Q: What does r2SCAN+SOC give for ordered Hf0.5Zr0.5Pd6In (space group I4/mmm, no. 139) (remark: doubtful: it includes the strain energy of another functional's geometry)?
A: The alloy formation enthalpy from the P4/mmm parent compounds HfPd6In and ZrPd6In is -0.122 meV atom⁻¹.